Simulation summary

dissociation of adsorbed CHC(O)CH2O into adsorbed CH2C(CH)O and O on Cu(111) by r2SCAN+rVV10//rev-vdW-DF2 (remark: the same calculation in rev-vdW-DF2 missed its lab check) → activation barrier relative to the adsorbed reactant 1.15 eV
the reaction AlBrCl3* → AlCl3* + Br* on Al-terminated Al3Ta(110) by r2SCAN+rVV10//rev-vdW-DF2 (remark: the same calculation in rev-vdW-DF2 missed its lab check) → activation barrier relative to the adsorbed reactant 0.02 eV
*Al(C2H5)Cl → *Al(C2H5) + *Cl on the Al/Sc-terminated Al3Sc(111) facet by rev-vdW-DF2 (remark: this method missed its lab check) → activation barrier relative to the adsorbed reactant 0.21 eV
reaction Ru(EtCp)(dmpd)* → Ru(dmpd)* + (EtCp)* on Ru(0001) precovered with 0.6 (EtCp) per nm², 1.59 nm² cell, dmpd: 2,4-dimethylpentadienyl by rev-vdW-DF2 (remark: this method missed its lab check on clean surfaces' barriers; DFT didn't follow the whole path; the saddle is mainly another motion than the bond's breaking) → activation barrier relative to the adsorbed reactant 1.10 eV
the reaction WBr2* → WBr* + Br* on W(110) by optB88-vdW//rev-vdW-DF2 (remark: the same calculation in rev-vdW-DF2 missed its lab check) → activation barrier relative to the adsorbed reactant 0.49 eV
reaction CHNH2(a) → CHNH(a) + H(a) on PtSi(011), Si termination, b < a < c axis convention by rev-vdW-DF2 (remark: this method missed its lab check) → activation barrier relative to the adsorbed reactant 0.85 eV
SiH2N(CH3)2* → N(CH3)2* + SiH2* step on the Si-terminated IrSi(011) surface, indexed with b < a < c by RPBE//rev-vdW-DF2 → activation barrier relative to the adsorbed reactant 0.50 eV
BHOC(CF3)(CHC(CF3)(O))* → BOC(CF3)(CHC(CF3)(O))* + H* on Ir(211) by r2SCAN+rVV10//rev-vdW-DF2 (remark: the same calculation in rev-vdW-DF2 missed its lab check) → activation barrier relative to the adsorbed reactant 0.59 eV
the reaction SiCl3F* → SiCl2F* + Cl* on Si-terminated Mo5Si3(110) by rev-vdW-DF2 (remark: this method missed its lab check) → activation barrier relative to the adsorbed reactant 0.58 eV, E_TS − E(gas-phase reactant) 0.19 eV
RuCl(CO)2* → RuCl(CO)* + CO* on Al-terminated RuAl(100) by r2SCAN+rVV10//rev-vdW-DF2 (remark: the same calculation in rev-vdW-DF2 missed its lab check) → activation barrier relative to the adsorbed reactant 1.69 eV
dissociation of adsorbed CH3CCH2 into adsorbed CH2CCH2 and H on Co(0001) by RPBE//rev-vdW-DF2 → activation barrier relative to the adsorbed reactant 0.71 eV
decomposition of adsorbed SiCl3N(C(CH3)(NCH3))(CH3) to adsorbed SiCl2N(C(CH3)(NCH3))(CH3) and an adsorbed chlorine atom on the silicon-terminated (111) surface of CoSi2 by RPBE//rev-vdW-DF2 (remark: a lower, chelated state may have been missed; the saddle is mainly another motion than the bond's breaking; the reactant is unbound in this method, so this means little) → activation barrier relative to the adsorbed reactant 0.71 eV
dissociation of adsorbed Rh(CH2CHCHCH) into Rh* and CH2CHCHCH* on Rh(111) by RPBE//rev-vdW-DF2 → activation barrier relative to the adsorbed reactant 0.60 eV
the reaction SiH2F2* → SiHF2* + H* on Mo(111) by optB88-vdW//rev-vdW-DF2 (remark: the same calculation in rev-vdW-DF2 missed its lab check; it probably has a faster way to split) → activation barrier relative to the adsorbed reactant 0.07 eV, E_TS − E(gas-phase reactant) -1.34 eV
the reaction SiFI* → SiI* + F* on Si-terminated NiSi2(111) by rev-vdW-DF2 (remark: this method missed its lab check; only an estimate, as no saddle converged) → activation barrier relative to the adsorbed reactant 0.64 eV
reaction SiC* → C* + Si* on Ni-terminated δ-Ni2Si(100) (axes b < a < c) by rev-vdW-DF2 (remark: this method missed its lab check; the surface itself rearranges) → activation barrier relative to the adsorbed reactant 0.33 eV
the reaction SiCl2F* → SiClF* + Cl* on Ru/Si-terminated CsCl-type RuSi(110) by optB88-vdW//rev-vdW-DF2 (remark: the same calculation in rev-vdW-DF2 missed its lab check; the saddle is mainly another motion than the bond's breaking) → activation barrier relative to the adsorbed reactant 0.90 eV
surface reaction cyclo[CH2CH2CH2CHCH](ads) → cyclo[CH2CH2CHCHCH](ads) + H(ads) on NiSi(111) with mixed Ni/Si termination by optB88-vdW//rev-vdW-DF2 (remark: the same calculation in rev-vdW-DF2 missed its lab check) → activation barrier relative to the adsorbed reactant 1.20 eV, E_TS − E(gas-phase reactant) -0.55 eV
reaction B2* → 2 B* on Si-terminated MnP-type RhSi(011) (axes b < a < c) by r2SCAN+rVV10//rev-vdW-DF2 (remark: the same calculation in rev-vdW-DF2 missed its lab check; the saddle has no imaginary mode on a rigid slab) → activation barrier relative to the adsorbed reactant 1.29 eV
dissociation of adsorbed CH2N into adsorbed HCN and adsorbed H on the Si-terminated (021) surface of C49-TiSi2 (indexed with a < c < b) by optB88-vdW//rev-vdW-DF2 (remark: the same calculation in rev-vdW-DF2 missed its lab check) → activation barrier relative to the adsorbed reactant 0.86 eV
the reaction SiF* → F* + Si* on Co/Si-terminated CoSi(100) by r2SCAN+rVV10//rev-vdW-DF2 (remark: the same calculation in rev-vdW-DF2 missed its lab check; the slab's lower magnetic state isn't used) → activation barrier relative to the adsorbed reactant 1.02 eV
reaction Mo((CH3)3CN)(NH2)* → Mo((CH3)3CN)* + NH2* on Mo/N-terminated β-Mo2N(001) by RPBE//rev-vdW-DF2 (remark: the program warned about an electronic state) → activation barrier relative to the adsorbed reactant 1.29 eV
the reaction AlBrCl2* → AlBrCl* + Cl* on Al-terminated Al3Ti(110) by RPBE//rev-vdW-DF2 → activation barrier relative to the adsorbed reactant 0.22 eV, E_TS − E(gas-phase reactant) -1.01 eV
elementary step C2H6* → 2CH3* on Ti5Si3(0001) (Si/Ti-terminated) by r2SCAN+rVV10//rev-vdW-DF2 (remark: the same calculation in rev-vdW-DF2 missed its lab check; run without spin, with rev-vdW-DF2's change with spin added; the program warned about an electronic state) → activation barrier relative to the adsorbed reactant 1.82 eV, E_TS − E(gas-phase reactant) 1.40 eV
HN(CH3)2 ligand detachment from Ti(HN(CH3)2)(NH)* to give Ti(NH)* and HN(CH3)2* on the N/Ti termination of TiN(100) by rev-vdW-DF2 (remark: this method missed its lab check) → activation barrier relative to the adsorbed reactant 0.95 eV
reaction Cu(dmap)2* → Cu(CH3N(CH3)CH2CH(CH2)O)(dmap)* + H* on Al-terminated θ-CuAl2(001) precovered with 1.6 dmap per nm², 1.83 nm² cell, dmap: 1-dimethylamino-2-propoxide by optB88-vdW//rev-vdW-DF2 (remark: the same calculation in rev-vdW-DF2 missed its lab check on clean surfaces' barriers; the layer rearranges into a higher form than its reference, and a lower one may exist; the surface itself rearranges; a lower path, on which other bonds change too, may exist) → activation barrier relative to the adsorbed reactant 2.49 eV
reaction CHCCHCHC* → CCHCHC* + CH* on Mo/Si-terminated tetragonal MoSi2(110) by optB88-vdW//rev-vdW-DF2 (remark: the same calculation in rev-vdW-DF2 missed its lab check) → activation barrier relative to the adsorbed reactant 1.33 eV
the reaction CCHCHCC* → CHCHCC* + C* on Al/Co-terminated CoAl(110) by RPBE//rev-vdW-DF2 → activation barrier relative to the adsorbed reactant 1.89 eV
CH2OH* → HCHO* + H* on the Sc/Si-terminated ScSi(010) surface (lattice constants c < a < b) by optB88-vdW//rev-vdW-DF2 (remark: the same calculation in rev-vdW-DF2 missed its lab check) → activation barrier relative to the adsorbed reactant 0.72 eV
decomposition AlH2Br* → AlH2* + Br* over Al-terminated γ-TiAl(110) by r2SCAN+rVV10//rev-vdW-DF2 (remark: the same calculation in rev-vdW-DF2 missed its lab check; a bond is so stretched that an adsorbate may be little more than its pieces; the slab's lower magnetic state isn't used) → activation barrier relative to the adsorbed reactant 0.55 eV
*HCN → *CH + *N on the Al/Ir-terminated IrAl(110) facet by RPBE//rev-vdW-DF2 → activation barrier relative to the adsorbed reactant 1.41 eV, E_TS − E(gas-phase reactant) 0.91 eV
SiHBr3_ads → SiHBr2_ads + Br_ads on silicon-terminated TaSi2(10-12) by optB88-vdW//rev-vdW-DF2 (remark: the same calculation in rev-vdW-DF2 missed its lab check; a lower path, on which other bonds change too, may exist) → activation barrier relative to the adsorbed reactant 0.41 eV, E_TS − E(gas-phase reactant) -0.20 eV